Computed values

Q: What does r2SCAN+rVV10 give for Cu2MgSnTe4 (I-4, no. 82)?
A: The single-axis rms displacement u_rms (Cu, 298 K) is 0.138 Å, the single-axis rms displacement u_rms (Mg, 298 K) is 0.134 Å, the single-axis rms displacement u_rms (Sn, 298 K) is 0.113 Å and the single-axis rms displacement u_rms (Te, 298 K) is 0.115 Å.

Q: What does r2SCAN + spin-orbit coupling give for hole carriers in K2ZnCr4O14·2H2O (P-1, no. 2) (remark: The holes are so heavy that they may hop rather than move in bands, which the calculation assumes)?
A: The absolute Seebeck coefficient S(T = 300 K) at doping level N = 1e+18 cm⁻³ is 751 μV/K, the absolute Seebeck coefficient S(T = 300 K) at doping level N = 1e+19 cm⁻³ is 552 μV/K, the absolute Seebeck coefficient S(T = 300 K) at doping level N = 1e+20 cm⁻³ is 354 μV/K and the absolute Seebeck coefficient S(T = 300 K) at doping level N = 1e+21 cm⁻³ is 158 μV/K.

Task: estimate the r2SCAN result for Pb3Zr2TiO9 (Cm, no. 8) (remark: signs depend on the cell's orientation).
Answer: piezoelectric modulus e11 3.24 C/m2, piezoelectric modulus e12 1.59 C/m2, piezoelectric modulus e13 -0.74 C/m2, piezoelectric modulus e15 0.55 C/m2, piezoelectric modulus e24 -1.53 C/m2 and piezoelectric modulus e26 4.60 C/m2

Q: What does HSE06 + spin-orbit coupling give for hole carriers in BaCaMgSb2 (Cmc2_1, no. 36)?
A: The absolute Seebeck coefficient S(T = 300 K) at doping level N = 1e+18 cm⁻³ is 353 μV/K, the absolute Seebeck coefficient S(T = 300 K) at doping level N = 1e+19 cm⁻³ is 168 μV/K and the absolute Seebeck coefficient S(T = 300 K) at doping level N = 1e+20 cm⁻³ is 54 μV/K.